compound  symmetry  case  functional  remark  surface energy [J m-2]
Ca$_{2}$NiSi$_{3}$  P6/mmm  (20$\bar{2}$1)-oriented surface, nonmagnetic calculation  r2SCAN  -  1.1
Cd2Be3Se4S  Cmc21  (310) surface  r2SCAN+rVV10  -  0.6
TaW$_{3}$Ir$_{4}$Pt$_{4}$  C2/m  (131)-oriented surface  r2SCAN  -  2.5
YNaRb2H6 (110)  Fm-3m  -  r2SCAN  -  0.3
double perovskite tricalcium tungstate  -  (100)-oriented surface  r2SCAN  perhaps lowered by a distortion  1.2
ZrTaRu$_{2}$  P4/mmm  (100)-oriented surface  r2SCAN  -  2.0
GaAsO3  C2/c  (110) surface  r2SCAN+rVV10  may be polar  0.8
SrSi4O9  P321  (10-11) surface  r2SCAN  may be polar  1.4
scheelite-type ScVO4  I41/a  (101) surface  r2SCAN  -  0.9
Hf$_{3}$Re$_{3}$N  Fd$\bar{3}$m  (110)-oriented surface  PBEsol  -  2.9
CaO$_{3}$  P$\bar{4}$2$_{1}$m  (101)-oriented surface  r2SCAN+rVV10  -  0.9
Cr$_{3}$Ir$_{2}$Au$_{2}$  I4/mmm  (001)-oriented surface  PBEsol  -  1.1
Zr$_{6}$Ni$_{7}$Sn$_{6}$  P3m1  (10$\bar{1}$8)-oriented surface, nonmagnetic calculation  r2SCAN  -  1.9
LiBaAl$_{3}$N$_{4}$  Cm  (010)-oriented surface  r2SCAN+rVV10  -  2.0
Zr$_{2}$W$_{3}$Si  P6$_{3}$/mmc  (0001)-oriented surface  r2SCAN  -  2.5
InAl$_{4}$N$_{5}$  Cmc2$_{1}$  (510)-oriented surface  r2SCAN  -  2.2
Zn$_{2}$AlO$_{2}$(BO$_{3}$)  Pbam  (001)-oriented surface  r2SCAN  may be polar  1.5
Tm3Rh2Ge2  Pbcm  (210) surface  r2SCAN  -  1.4
aluminum oxyfluoride (AlOF)  Pmn2$_{1}$  (010)-oriented surface  r2SCAN  -  0.5
NaLi4Ti4Ga6  P4/mmm  (001) surface  r2SCAN+rVV10  -  0.3
Ti$_{2}$MoBe  P4/mmm  (102)-oriented surface  r2SCAN  -  2.2
IrPd$_{2}$Sb$_{3}$  Pnma  (013)-oriented surface  r2SCAN  -  0.8
PbCu15ZnGa8Al7Te32  P-4  (201) surface  r2SCAN  -  0.4
Ba$_{2}$MgTe$_{3}$  Pnma  (111)-oriented surface  r2SCAN  -  0.5